First-principles data

crystal & space group & case & theory & remark & result \\
\hline
Co4NbTa & F-43m, no. 216 & neutral vacant Co site, supercell size: 24 atoms & PBEsol & - & mean outward relaxation of the nearest neighbours around the defect -0.060 Å; maximum change in position of a host atom 0.065 Å \\
pyrite-type platinum diphosphide & Pa-3, no. 205 & (001) surface plane, film 11.4 angstroms in thickness & HSE06@PBE & doubtful: the step to a band edge, which was taken from another method's bands, may not hold here & calculated energy band gap 0.41 eV \\